Computed values

Crystal, Case, Theory, Highest Hirshfeld spin population on one Cl atom, Hirshfeld spin population on the trimethylphosphine ligand
gaseous NbCl5(PMe3)⁺, "doublet, cation of: pentachloro(trimethylphosphine)niobium", ωB97X-D3(BJ), 0.10, 0.76